First-principles data

## monoclinic hafnium dioxide in #14, In-for-Hf substitution complexed with a S-for-O substitution, in its lowest form at each charge
DFT (r2SCAN) results
remark: not checked against measurements
lowest eigenvalue of the elastic dipole tensor in charge state -1, with the Fermi level at the VBM (positive for lattice expansion): 2.9 eV
elastic dipole tensor, middle principal component, q = -1, EF at VBM, positive if the defect expands the lattice: 18.8 eV
highest elastic dipole principal value for the defect with charge -1, Fermi level at the top of the valence band (expansion positive): 23.4 eV

## θ-aluminium oxide, Ga-for-Al substitution complexed with an O vacancy, in its lowest form at each charge
DFT (r2SCAN) results
remark: the supercell may bias an open shell's anisotropy; not checked against measurements
lowest eigenvalue of the elastic dipole tensor in charge state -1, with the Fermi level at the VBM (positive for lattice expansion): -3.3 eV
elastic dipole tensor, middle principal component, q = -1, EF at VBM, positive if the defect expands the lattice: 5.7 eV
highest elastic dipole principal value for the defect with charge -1, Fermi level at the top of the valence band (expansion positive): 7.9 eV

## CuAu-I ordered In₀.₅Ga₀.₅As in #115, Ir-for-Ga substitution, an ordered alloy, in its lowest form at each charge
DFT (r2SCAN) results
remark: not checked against measurements
lowest eigenvalue of the elastic dipole tensor in charge state +2, with the Fermi level at the VBM (positive for lattice expansion): -2.7 eV
elastic dipole tensor, middle principal component, q = +2, EF at VBM, positive if the defect expands the lattice: 1.9 eV
highest elastic dipole principal value for the defect with charge +2, Fermi level at the top of the valence band (expansion positive): 1.9 eV

## wurtzite BeO in P63mc, interstitial Br, in the lowest form on its migration path
DFT (r2SCAN) results
remark: a rival form or path lies close; not checked against measurements
lowest eigenvalue of the elastic dipole tensor in charge state +1, with the Fermi level at the VBM (positive for lattice expansion): 29.6 eV
elastic dipole tensor, middle principal component, q = +1, EF at VBM, positive if the defect expands the lattice: 35.4 eV
highest elastic dipole principal value for the defect with charge +1, Fermi level at the top of the valence band (expansion positive): 47.0 eV

## B2 ruthenium monoaluminide, P-for-Ru substitution
DFT (PBEsol) results
remark: not checked against measurements
minimum principal component of the elastic dipole tensor (positive = expansive): 2.4 eV
middle principal value of the elastic dipole tensor Pij (positive = expands the crystal): 2.4 eV
elastic dipole tensor, max. principal value (> 0 for expansion): 4.5 eV

## cubic gallium(III) arsenide, Mg-for-Ga substitution complexed with a Te-for-As substitution, in its lowest form at each charge
DFT (r2SCAN) results
minimum principal component of the elastic dipole tensor for q = 0 (positive = expansive): 7.2 eV
intermediate eigenvalue of the elastic dipole tensor in charge state 0 (positive for lattice expansion): 9.3 eV
elastic dipole tensor, max. principal value (q = 0, > 0 for expansion): 9.3 eV

## α-quartz germanium oxide in #152, Al-for-Ge substitution complexed with an Y-for-Ge substitution, in its lowest form at each charge
hybrid DFT (HSE06) results
remark: not checked against measurements
minimum principal component of the elastic dipole tensor for q = 0 (positive = expansive): -12.4 eV
intermediate eigenvalue of the elastic dipole tensor in charge state 0 (positive for lattice expansion): 7.1 eV
elastic dipole tensor, max. principal value (q = 0, > 0 for expansion): 11.9 eV

## B4 zinc(II) oxide, Ag-for-Zn substitution complexed with an In-for-Zn substitution, in its lowest form at each charge
DFT (r2SCAN) results
remark: not checked against measurements
lowest eigenvalue of the elastic dipole tensor in charge state +1, with the Fermi level at the VBM (positive for lattice expansion): 11.4 eV
elastic dipole tensor, middle principal component, q = +1, EF at VBM, positive if the defect expands the lattice: 13.5 eV
highest elastic dipole principal value for the defect with charge +1, Fermi level at the top of the valence band (expansion positive): 17.9 eV

## zinc-blende InP in F-43m, Fe on In's site next to a vacancy of In, in the lowest form on its migration path
hybrid DFT (HSE06) results
remark: a rival form or path lies close; the same calculation in r2SCAN missed its lab check
lowest eigenvalue of the elastic dipole tensor in charge state -3, with the Fermi level at the VBM (positive for lattice expansion): -11.6 eV
elastic dipole tensor, middle principal component, q = -3, EF at VBM, positive if the defect expands the lattice: -11.0 eV
highest elastic dipole principal value for the defect with charge -3, Fermi level at the top of the valence band (expansion positive): -10.3 eV

## boron nitride (BN) in #216, Y-for-B substitution complexed with a B vacancy, in the lowest form on its migration path
DFT (PBEsol) results
remark: not checked against measurements
lowest eigenvalue of the elastic dipole tensor in charge state -3, with the Fermi level at the VBM (positive for lattice expansion): 22.9 eV
elastic dipole tensor, middle principal component, q = -3, EF at VBM, positive if the defect expands the lattice: 53.9 eV
highest elastic dipole principal value for the defect with charge -3, Fermi level at the top of the valence band (expansion positive): 64.9 eV

## diamond-cubic germanium, Al on a lattice site complexed with Sb on a lattice site, in its lowest form at each charge
DD-r²SCAN results
minimum principal component of the elastic dipole tensor for q = 0 (positive = expansive): 5.9 eV
intermediate eigenvalue of the elastic dipole tensor in charge state 0 (positive for lattice expansion): 6.5 eV
elastic dipole tensor, max. principal value (q = 0, > 0 for expansion): 6.5 eV

## rutile SnO2 in P42/mnm, Hg on Sn's site, in its lowest form at each charge
DD-r²SCAN results
remark: the supercell may bias an open shell's anisotropy; not checked against measurements
minimum principal component of the elastic dipole tensor for q = 0 (positive = expansive): 4.6 eV
intermediate eigenvalue of the elastic dipole tensor in charge state 0 (positive for lattice expansion): 6.0 eV
elastic dipole tensor, max. principal value (q = 0, > 0 for expansion): 8.9 eV

## HfZrO4 in Pc, Sc on Hf's site next to Ta on Hf's site, an ordered alloy, in its lowest form at each charge
DFT (r2SCAN) results
remark: the supercell may bias an open shell's anisotropy; not checked against measurements
lowest eigenvalue of the elastic dipole tensor in charge state -1, with the Fermi level at the VBM (positive for lattice expansion): -3.6 eV
elastic dipole tensor, middle principal component, q = -1, EF at VBM, positive if the defect expands the lattice: 0.5 eV
highest elastic dipole principal value for the defect with charge -1, Fermi level at the top of the valence band (expansion positive): 1.1 eV

## wurtzite AlN in P63mc, S on N's site next to a vacancy of N, in its lowest form at each charge
DFT (r2SCAN) results
remark: not checked against measurements
lowest eigenvalue of the elastic dipole tensor in charge state -1, with the Fermi level at the VBM (positive for lattice expansion): 12.5 eV
elastic dipole tensor, middle principal component, q = -1, EF at VBM, positive if the defect expands the lattice: 17.3 eV
highest elastic dipole principal value for the defect with charge -1, Fermi level at the top of the valence band (expansion positive): 27.3 eV

## 4H-SiC in P63mc, Mg on Si's site next to interstitial H, in its lowest form at each charge
DD-r²SCAN results
remark: not checked against measurements
lowest eigenvalue of the elastic dipole tensor in charge state -1, with the Fermi level at the VBM (positive for lattice expansion): 11.1 eV
elastic dipole tensor, middle principal component, q = -1, EF at VBM, positive if the defect expands the lattice: 15.4 eV
highest elastic dipole principal value for the defect with charge -1, Fermi level at the top of the valence band (expansion positive): 18.1 eV

## zinc-blende AlAs in F-43m, Cr on Al's site, in its lowest form at each charge
hybrid DFT (HSE06) results
remark: not checked against measurements
lowest eigenvalue of the elastic dipole tensor in charge state -1, with the Fermi level at the VBM (positive for lattice expansion): -0.5 eV
elastic dipole tensor, middle principal component, q = -1, EF at VBM, positive if the defect expands the lattice: 3.7 eV
highest elastic dipole principal value for the defect with charge -1, Fermi level at the top of the valence band (expansion positive): 3.7 eV

## rhombohedral LaAlO3 in R-3c, Mg on Al's site next to a vacancy of Al, in its lowest form at each charge
hybrid DFT (HSE06) results
remark: rough, as the host's stress is far from linear; the pair may not be bound; not checked against measurements
lowest eigenvalue of the elastic dipole tensor in charge state -4, with the Fermi level at the VBM (positive for lattice expansion): 20.5 eV
elastic dipole tensor, middle principal component, q = -4, EF at VBM, positive if the defect expands the lattice: 23.7 eV
highest elastic dipole principal value for the defect with charge -4, Fermi level at the top of the valence band (expansion positive): 24.4 eV

## zinc-blende Si₀.₅Ge₀.₅, W-for-Si substitution, an ordered alloy, in its lowest form at each charge
DFT (r2SCAN) results
remark: the same atoms are lower as another defect; the spin is unsure; not checked against measurements
lowest eigenvalue of the elastic dipole tensor in charge state -1, with the Fermi level at the VBM (positive for lattice expansion): 2.5 eV
elastic dipole tensor, middle principal component, q = -1, EF at VBM, positive if the defect expands the lattice: 2.5 eV
highest elastic dipole principal value for the defect with charge -1, Fermi level at the top of the valence band (expansion positive): 4.9 eV

## c-elemental silicon, S on a lattice site complexed with a monovacancy, in its lowest form at each charge
hybrid DFT (HSE06) results
remark: the spin is unsure
minimum principal component of the elastic dipole tensor for q = 0 (positive = expansive): -30.0 eV
intermediate eigenvalue of the elastic dipole tensor in charge state 0 (positive for lattice expansion): -10.4 eV
elastic dipole tensor, max. principal value (q = 0, > 0 for expansion): -2.2 eV

## beta-trisilicon tetranitride, Mg-for-Si substitution complexed with a P-for-Si substitution, in its lowest form at each charge
DFT (r2SCAN) results
remark: the supercell may bias an open shell's anisotropy; not checked against measurements
minimum principal component of the elastic dipole tensor for q = 0 (positive = expansive): 7.6 eV
intermediate eigenvalue of the elastic dipole tensor in charge state 0 (positive for lattice expansion): 10.4 eV
elastic dipole tensor, max. principal value (q = 0, > 0 for expansion): 12.5 eV

## cubic yttrium(III) oxide in #206, Sc-for-Y substitution complexed with an Y vacancy, in the lowest form on its migration path
hybrid DFT (HSE06) results
remark: a rival form or path lies close; not checked against measurements
lowest eigenvalue of the elastic dipole tensor in charge state -3, with the Fermi level at the VBM (positive for lattice expansion): 1.6 eV
elastic dipole tensor, middle principal component, q = -3, EF at VBM, positive if the defect expands the lattice: 3.5 eV
highest elastic dipole principal value for the defect with charge -3, Fermi level at the top of the valence band (expansion positive): 12.8 eV

## zircon-type hafnium orthosilicate, Y-for-Hf substitution complexed with an Y-for-Hf substitution, in its lowest form at each charge
hybrid DFT (HSE06) results
remark: the supercell may bias an open shell's anisotropy; not checked against measurements
minimum principal component of the elastic dipole tensor for q = 0 (positive = expansive): 22.6 eV
intermediate eigenvalue of the elastic dipole tensor in charge state 0 (positive for lattice expansion): 26.3 eV
elastic dipole tensor, max. principal value (q = 0, > 0 for expansion): 31.8 eV

## cubic boron monoarsenide, As-on-B antisite complexed with a Si-for-B substitution, in its lowest form at each charge
DFT (r2SCAN) results
remark: not checked against measurements
lowest eigenvalue of the elastic dipole tensor in charge state -1, with the Fermi level at the VBM (positive for lattice expansion): 22.4 eV
elastic dipole tensor, middle principal component, q = -1, EF at VBM, positive if the defect expands the lattice: 26.0 eV
highest elastic dipole principal value for the defect with charge -1, Fermi level at the top of the valence band (expansion positive): 32.1 eV

## cubic scandium(III) oxide in #206, Mg-for-Sc substitution complexed with a Sc vacancy, in its lowest form at each charge
DD-r²SCAN results
remark: the spin is unsure; not checked against measurements
minimum principal component of the elastic dipole tensor for q = 0 (positive = expansive): -5.9 eV
intermediate eigenvalue of the elastic dipole tensor in charge state 0 (positive for lattice expansion): 4.6 eV
elastic dipole tensor, max. principal value (q = 0, > 0 for expansion): 7.8 eV

## β-gallia, S-for-O substitution complexed with a Ga vacancy, in its lowest form at each charge
DFT (r2SCAN) results
remark: not checked against measurements
lowest eigenvalue of the elastic dipole tensor in charge state -3, with the Fermi level at the VBM (positive for lattice expansion): -3.5 eV
elastic dipole tensor, middle principal component, q = -3, EF at VBM, positive if the defect expands the lattice: 11.9 eV
highest elastic dipole principal value for the defect with charge -3, Fermi level at the top of the valence band (expansion positive): 19.6 eV

## zircon (ZrSiO₄), Li in an interstitial position, in the lowest form on its migration path
DFT (PBEsol) results
remark: not checked against measurements
lowest eigenvalue of the elastic dipole tensor in charge state +1, with the Fermi level at the VBM (positive for lattice expansion): 2.0 eV
elastic dipole tensor, middle principal component, q = +1, EF at VBM, positive if the defect expands the lattice: 5.6 eV
highest elastic dipole principal value for the defect with charge +1, Fermi level at the top of the valence band (expansion positive): 6.9 eV

## wurtzite gallium(III) nitride in #186, As-for-N substitution complexed with a Ga interstitial, in its lowest form at each charge
DFT (r2SCAN) results
remark: not checked against measurements
lowest eigenvalue of the elastic dipole tensor in charge state +1, with the Fermi level at the VBM (positive for lattice expansion): 39.3 eV
elastic dipole tensor, middle principal component, q = +1, EF at VBM, positive if the defect expands the lattice: 42.2 eV
highest elastic dipole principal value for the defect with charge +1, Fermi level at the top of the valence band (expansion positive): 58.4 eV

## MgO in Fm-3m, Ga on Mg's site next to N on O's site, in its lowest form at each charge
DD-r²SCAN results
remark: not checked against measurements
minimum principal component of the elastic dipole tensor for q = 0 (positive = expansive): 0.7 eV
intermediate eigenvalue of the elastic dipole tensor in charge state 0 (positive for lattice expansion): 2.6 eV
elastic dipole tensor, max. principal value (q = 0, > 0 for expansion): 2.6 eV

## zinc-blende GaP in F-43m, Au on Ga's site, in its lowest form at each charge
DD-r²SCAN results
remark: not checked against measurements
lowest eigenvalue of the elastic dipole tensor in charge state -1, with the Fermi level at the VBM (positive for lattice expansion): -2.7 eV
elastic dipole tensor, middle principal component, q = -1, EF at VBM, positive if the defect expands the lattice: 3.4 eV
highest elastic dipole principal value for the defect with charge -1, Fermi level at the top of the valence band (expansion positive): 3.4 eV

## zinc-blende cadmium(II) telluride, P-for-Te substitution complexed with H in an interstitial position, in its lowest form at each charge
DFT (r2SCAN) results
remark: not checked against measurements
minimum principal component of the elastic dipole tensor for q = 0 (positive = expansive): -1.4 eV
intermediate eigenvalue of the elastic dipole tensor in charge state 0 (positive for lattice expansion): -1.4 eV
elastic dipole tensor, max. principal value (q = 0, > 0 for expansion): -0.5 eV

## hexagonal lanthanum(III) oxide in #164, S-for-O substitution complexed with an O vacancy, in the lowest form on its migration path
hybrid DFT (HSE06) results
remark: not checked against measurements
lowest eigenvalue of the elastic dipole tensor in charge state +2, with the Fermi level at the VBM (positive for lattice expansion): 13.0 eV
elastic dipole tensor, middle principal component, q = +2, EF at VBM, positive if the defect expands the lattice: 15.5 eV
highest elastic dipole principal value for the defect with charge +2, Fermi level at the top of the valence band (expansion positive): 17.4 eV

## carbon (C) in #227, Be on a lattice site complexed with Si on a lattice site, in its lowest form at each charge
DD-r²SCAN results
minimum principal component of the elastic dipole tensor for q = 0 (positive = expansive): -0.2 eV
intermediate eigenvalue of the elastic dipole tensor in charge state 0 (positive for lattice expansion): 38.2 eV
elastic dipole tensor, max. principal value (q = 0, > 0 for expansion): 38.2 eV